Computed values

a regular N atom near the interface of Si3N4 on Si(001) (2.3 Å into the amorphous Si3N4 from interface 2, total charge +1, reaction: H in a bond of the channel → H on the interface's N) was studied in HISS + transition-state theory with a kT/h prefactor (remark: one path at one site in one model; not checked against measurements), where its lg(kf/s⁻¹), ZPE-corrected, at 125 °C equals -18.1, its lg(kf/s⁻¹), ZPE-corrected, at 400 °C equals -5.2, its decadic logarithm of the ZPVE-corrected rate constant of the reverse reaction in s⁻¹ at 125 °C equals -12.9 and its decadic logarithm of the ZPVE-corrected rate constant of the reverse reaction in s⁻¹ at 400 °C equals -2.1. Within HISS + transition-state theory with a kT/h prefactor, a dangling bond of O3≡Si• type near the SiO2/Si0.75Ge0.25(001) interface (Si0.75Ge0.25 strained to Si) (3.6 Å into the amorphous SiO2 from interface 2, total charge 0, reaction: Si-H + H2S → Si-SH + H2) (remark: one path at one site in one model; not checked against measurements) is found to have a lg(kf/s⁻¹), ZPE-corrected, at 125 °C of -11.5 and a lg(kf/s⁻¹), ZPE-corrected, at 400 °C of -1.3. a C dangling bond (backed by three Si) near the interface of SiO2 on the polar faces of 4H-SiC (0.8 Å into the 4H-SiC from interface 2, the C face, (000-1), of 4H-SiC against SiO2, total charge 0, reaction: C• + NH3 → C-NH2 + H) was studied in LC-ωPBE + transition-state theory with a kT/h prefactor (remark: one path at one site in one model; not checked against measurements), where its lg(kf/s⁻¹), ZPE-corrected, at 125 °C equals -9.8, its lg(kf/s⁻¹), ZPE-corrected, at 400 °C equals -0.3, its decadic logarithm of the ZPVE-corrected rate constant of the reverse reaction in s⁻¹ at 125 °C equals -1.7 and its decadic logarithm of the ZPVE-corrected rate constant of the reverse reaction in s⁻¹ at 400 °C equals 4.5. Within HISS + transition-state theory with a kT/h prefactor, an O vacancy near the interface of HfO2/SiO2 on Si(110) (0.5 Å into the amorphous SiO2 from interface 1, the upper (110) face of Si against SiO2, total charge 0, reaction: Si-Si + H2O → Si-OH + H-Si) (remark: one path at one site in one model; more than one step, with one saddle converged; not checked against measurements) is found to have a lg(kf/s⁻¹), ZPE-corrected, at 125 °C of -27.8, a lg(kf/s⁻¹), ZPE-corrected, at 400 °C of -10.9, a decadic logarithm of the ZPVE-corrected rate constant of the reverse reaction in s⁻¹ at 125 °C of -38.3 and a decadic logarithm of the ZPVE-corrected rate constant of the reverse reaction in s⁻¹ at 400 °C of -17.1. Within HISS + transition-state theory with a kT/h prefactor, a native O atom near the interface of Si4O5N2 on Si(001) (0.2 Å into the Si from interface 1, total charge +1, reaction: H in a bond of the channel → H on the interface's O) (remark: one path at one site in one model; an end point may not be fully relaxed; more than one step, with one saddle converged; the reactants have a lower arrangement; not checked against measurements) is found to have a lg(kf/s⁻¹), ZPE-corrected, at 125 °C of 1.3 and a lg(kf/s⁻¹), ZPE-corrected, at 400 °C of 6.3. a silicon dangling bond back-bonded to three silicon atoms near the interface of HfO2 with Si(001) (0.7 Å into the Si from interface 2, the lower (001) face of Si against HfO2, total charge 0, reaction: Si-H + HF → Si-F + H2) was studied in r2SCAN+rVV10 + transition-state theory with a kT/h prefactor (remark: one path at one site in one model; not checked against measurements), where its lg(kf/s⁻¹), ZPE-corrected, at 125 °C equals -5.6, its lg(kf/s⁻¹), ZPE-corrected, at 400 °C equals 2.2, its decadic logarithm of the ZPVE-corrected rate constant of the reverse reaction in s⁻¹ at 125 °C equals -16.8 and its decadic logarithm of the ZPVE-corrected rate constant of the reverse reaction in s⁻¹ at 400 °C equals -4.4. Within HSE06 + transition-state theory with a kT/h prefactor, an O vacancy near the interface of HfO2/SiO2 on Si0.75Ge0.25(001) strained to Si (1.2 Å into the amorphous SiO2 from interface 1, the upper (001) face of Si0.75Ge0.25 against SiO2, total charge 0, reaction: Si-Si + H2O → Si-OH + H-Si) (remark: one path at one site in one model; may include a change elsewhere in the stack; not checked against measurements) is found to have a lg(kf/s⁻¹), ZPE-corrected, at 125 °C of 6.3, a lg(kf/s⁻¹), ZPE-corrected, at 400 °C of 9.2, a decadic logarithm of the ZPVE-corrected rate constant of the reverse reaction in s⁻¹ at 125 °C of -21.0 and a decadic logarithm of the ZPVE-corrected rate constant of the reverse reaction in s⁻¹ at 400 °C of -6.9. an O vacancy near the interface of SiO2 on Si-strained Si0.5Ge0.5(001) (0.9 Å into the Si0.5Ge0.5 from interface 1, total charge 0, reaction: among the atoms of Si-Si + NH3, a step that breaks N-H and forms Si-H) was studied in HSE06 + transition-state theory with a kT/h prefactor (remark: one path at one site in one model; a more direct path may be much lower; not checked against measurements), where its lg(kf/s⁻¹), ZPE-corrected, at 125 °C equals 9.7, its lg(kf/s⁻¹), ZPE-corrected, at 400 °C equals 11.2, its decadic logarithm of the ZPVE-corrected rate constant of the reverse reaction in s⁻¹ at 125 °C equals 3.4 and its decadic logarithm of the ZPVE-corrected rate constant of the reverse reaction in s⁻¹ at 400 °C equals 7.5. silicon dangling bond with two Si neighbors and one O neighbor, near the interface between Si(001) and SiO2 (1.2 Å into the Si from interface 1, total charge 0, reaction: Si-H + HCl → Si-Cl + H2) was studied in r2SCAN + transition-state theory with a kT/h prefactor (remark: one path at one site in one model; the reactants have a lower arrangement; not checked against measurements), where its lg(kf/s⁻¹), ZPE-corrected, at 125 °C equals 2.7 and its lg(kf/s⁻¹), ZPE-corrected, at 400 °C equals 7.1. Within RPBE + transition-state theory with a kT/h prefactor, an intact Ge-O bond near the HfO2/Ge interface on the (001) face (0.0 Å into the Ge from interface 1, the upper (001) face of Ge against HfO2, total charge 0, reaction: Ge-O + H2 → Ge-H + H-O) (remark: one path at one site in one model; the bonds that change differ from those named; an end point may not be fully relaxed; not checked against measurements) is found to have a lg(kf/s⁻¹), ZPE-corrected, at 125 °C of -6.4, a lg(kf/s⁻¹), ZPE-corrected, at 400 °C of 1.7, a decadic logarithm of the ZPVE-corrected rate constant of the reverse reaction in s⁻¹ at 125 °C of -4.2 and a decadic logarithm of the ZPVE-corrected rate constant of the reverse reaction in s⁻¹ at 400 °C of 3.0. Within r2SCAN+rVV10 + transition-state theory with a kT/h prefactor, a Ge dangling bond (backed by two Si and one Ge) near the interface of SiO2 on relaxed Si0.25Ge0.75(001) (0.9 Å into the Si0.25Ge0.75 from interface 1, total charge 0, reaction: Ge• + H2O → Ge-OH + H) (remark: one path at one site in one model; the released atom ends up bonded, not free; not checked against measurements) is found to have a lg(kf/s⁻¹), ZPE-corrected, at 125 °C of 3.3 and a lg(kf/s⁻¹), ZPE-corrected, at 400 °C of 7.5.